DFT results

Compound; Symmetry; Functional; Result
MnPdP; P-62m; r²SCAN; "states at the Fermi level per eV per atom of its element (Mn 3d) 0.57; states at the Fermi level per eV per atom of its element (Pd 4d) 0.25; states at the Fermi level per eV per atom of its element (P 3p) 0.26"
PdZnIn; #63; r²SCAN; "states at the Fermi level per eV per atom of its element (Pd 4d) 0.14; states at the Fermi level per eV per atom of its element (Zn 3d) 0.007; states at the Fermi level per eV per atom of its element (In 5s) 0.090; states at the Fermi level per eV per atom of its element (In 5p) 0.36"
Nb5Sn; #65; r²SCAN; "states at the Fermi level per eV per atom of its element (Nb 4d) 0.82; states at the Fermi level per eV per atom of its element (Sn 5s) 0.020; states at the Fermi level per eV per atom of its element (Sn 5p) 0.23"
ThIrGa; #189; r²SCAN; "states at the Fermi level per eV per atom of its element (Th 6d) 0.58; states at the Fermi level per eV per atom of its element (Th 5f) 0.25; states at the Fermi level per eV per atom of its element (Ir 5d) 0.27; states at the Fermi level per eV per atom of its element (Ga 4s) 0.042; states at the Fermi level per eV per atom of its element (Ga 4p) 0.44"
Y12Ni6Ag; #204; r²SCAN; "states at the Fermi level per eV per atom of its element (Y 4d) 0.96; states at the Fermi level per eV per atom of its element (Ni 3d) 0.42; states at the Fermi level per eV per atom of its element (Ag 4d) 0.018"
Gd6C3Cl5; #12; r²SCAN; "states at the Fermi level per eV per atom of its element (Gd 5d) 0.21; states at the Fermi level per eV per atom of its element (Gd 4f) 0.005; states at the Fermi level per eV per atom of its element (C 2p) 0.028; states at the Fermi level per eV per atom of its element (Cl 3p) 0.010"
Ba6RhPd; #163; r²SCAN; "states at the Fermi level per eV per atom of its element (Ba 5d) 0.62; states at the Fermi level per eV per atom of its element (Rh 4d) 0.11; states at the Fermi level per eV per atom of its element (Pd 4d) 0.040"
antiperovskite tetracobalt nitride; -; r²SCAN; "states at the Fermi level per eV per atom of its element (Co 3d) 1.14; states at the Fermi level per eV per atom of its element (N 2p) 0.13"